Simulation summary

Within r²SCAN+rVV10, the band of the Zr-O stretch of O bonded to two Hf and Zr (mixed with the skeletal bend at Hf bonded to Cl and six O; one mode per cell) at the reacting site after the step O-H* + ZrCl4 → O-ZrCl3* + HCl on hydroxylated monoclinic HfO2(-111), with 2.3 terminal OH and 2.3 bridging OH per nm² (1.3 nm² cell) (remark: not checked against measurements; the product may have lower forms) is found to have an infrared intensity (per cell, field normal to the surface) of 100 km/mol.

The band of the bend of OH bonded to Si (one mode per cell) at the reacting site before the step O-H* + SiMe3(NMe2) → O-SiMe3* + HNMe2 on dried non-crystalline SiO2 with strained, surface-exposed Si and an areal density of 1.4 free OH per nm² (1.5 nm² cell) was studied in DFT-PBEsol (remark: not checked against measurements; one small patch, and a learned potential made the glass), where its infrared intensity (per cell, field normal to the surface) equals 54 km/mol.

Within DFT-PBEsol, the band of the bend of GeH bonded to three Si (4 modes per cell) at the reacting site before the step H* + H* → H2(g) (at two neighbouring top atoms (Ge-H and Ge-H)) on H-covered Si(111) (1.2 nm² cell) (remark: not checked against measurements; rough, from few k-points) is found to have an infrared intensity (per cell, summed over both in-plane directions) of 1200 km/mol.

The band of the bend of OH bonded to two Al (the 2nd highest in wavenumber of 4 such; one mode per cell) at the reacting site after the step O-SiMe3* + ZnEt2 → O-ZnEt* + SiMe3Et (earlier: SiMe3(NMe2) binds at O-H and loses NMe2 as HNMe2) on hydroxylated α-Al2O3(0001) (15.3 bridging OH/nm²) (1.4 nm² cell) was studied in DFT-PBEsol (remark: not checked against measurements; another conformer than in r2SCAN+rVV10; the product may have lower forms), where its infrared intensity (per cell, field normal to the surface) equals 26 km/mol.

The band of the wag of NH2 bonded to Si (one mode per cell) at the reacting site before the step N-H* + SiMe3(NMe2) → N-SiMe3* + HNMe2 on amorphous Si3N4 at surface coverages of 4.3 nm⁻² for NH2 and 4.3 nm⁻² for NH (1.2 nm² cell) was studied in DFT-PBEsol (remark: not checked against measurements; one small patch, and a learned potential made the glass; less sure, as it couples to atoms that were held; rough, from few k-points), where its infrared intensity (per cell, summed over both in-plane directions) equals 240 km/mol.

The band of the antisymmetric Hf-Cl stretch of Cl bonded to Hf and In (one mode per cell) at the reacting site after the step HfCl4 → HfCl3* + Cl* on bare InP(110) surface with no adsorbates (1.5 nm² cell) was studied in r²SCAN+rVV10 (remark: not checked against measurements; noisy force constants; the product may have lower forms), where its infrared intensity (per cell, field normal to the surface) equals 0.7 km/mol.

Within DFT-PBEsol, the band of the rock of CH3 bonded to three Mo (the higher in wavenumber of 2 such; one mode per cell) at the reacting site after the step GaMe3 → GaMe2* + Me* on pristine Mo(110) slab (1.1 nm² cell) (remark: not checked against measurements; the product may have lower forms) is found to have an infrared intensity (per cell, field normal to the surface) of 0.0 km/mol.

Within DFT-PBEsol, the band of the symmetric Si-C stretch of CH3 bonded to Si (one mode per cell) at the reacting site after the step SiMe3(NMe2) → SiMe3* + NMe2* on bare GaAs(110) (1.4 nm² cell) (remark: not checked against measurements; the product may have lower forms; rough, from few k-points) is found to have an infrared intensity (per cell, summed over both in-plane directions) of 27 km/mol.